Computed values

Within r2SCAN meta-GGA, ordered Cd0.5Hg0.5As2 in F222 (1/1 superlattice) is found to have a mean Hg–neighbor distance (4 nearest neighbors) of 2.739 angstrom.